Computed values

With HSE06 ΔSCF on r2SCAN+rVV10 geometries, we obtain for an N atom (in C4H12N2Sn; bonded to 2 C and Sn) of the adsorbed product of the step O-Sn(NMe2)3* + H → O-Sn(NMe2)2* + HNMe2 (earlier: Sn(NMe2)4 binds at O-H and loses NMe2 as HNMe2) on α-cristobalite SiO2(101) with 4.9 single silanols per nm² (coverage 0.61 per nm²) (remark: not checked against measurements; the product may have lower forms; about the mean of a spin-split line) a core-level N 1s binding-energy shift (relative to N bonded to 2 C and Sn in gaseous Sn(NMe2)4) of 0.13 eV.
With HSE06 ΔSCF on r2SCAN geometries, we obtain for Mg on Si's site next to O on N's site in beta-Si3N4 (P63/m) (charge -1, on the N site with 3 Si at 1.73 Å, atom: N with 2 Si at 1.65 Å and 1 Mg at 1.93 Å, 1.9 Å from the defect) (remark: such values missed their lab check) a core-level N 1s binding-energy shift (relative to the same site in the perfect crystal) of -2.17 eV and a core-level N 1s binding-energy shift (relative to the mean over N's sites in the perfect crystal) of -2.07 eV.
Calculations on a complex of a substitutional Si impurity at the Hf site and a substitutional N impurity at the O site in monoclinic HfO2 (P2_1/c) (charge -1, on the O site with 4 Hf at 2.14 to 2.25 Å, atom: N with 1 Si at 1.76 Å and 3 Hf at 2.22 to 2.30 Å, part of the defect) with r2SCAN ΔSCF (remark: such values missed their lab check) yield a core-level N 1s binding-energy shift (relative to N on O's site at charge -1) of 0.69 eV, an initial-state part of the N 1s shift (relative to N on O's site at charge -1) of 0.56 eV and a final-state (screening) part of the N 1s shift (relative to N on O's site at charge -1) of 0.13 eV.
Calculations on a complex of a N substitutional and an As substitutional in Si (charge 0, atom: N with 3 Si at 1.83 Å, part of the defect) with PBEsol ΔSCF on r2SCAN geometries (remark: such values missed their lab check; one k-point can split like atoms by about 0.3 eV) yield a core-level N 1s binding-energy shift (relative to N on Si's site at charge -1) of 0.40 eV.
Calculations on an N atom (bonded to 3 C, and to Ru of the surface) of intact adsorbed NMe3 on (0001) face of ruthenium with 25% of its hcp hollows filled by oxygen in a 2×2 superstructure (surface concentration Γ = 0.99 nm⁻²) with r2SCAN ΔSCF on r2SCAN+rVV10 geometries (remark: not checked against measurements) yield a core-level N 1s binding-energy shift (relative to N bonded to 3 C in gaseous NMe3, after adding the adsorbate-free surface's work function) of 0.21 eV, an initial-state part of the N 1s shift (relative to N bonded to 3 C in gaseous NMe3, after adding the adsorbate-free surface's work function) of 2.88 eV and a final-state (screening) part of the N 1s shift (relative to N bonded to 3 C in gaseous NMe3, after adding the adsorbate-free surface's work function) of -2.67 eV.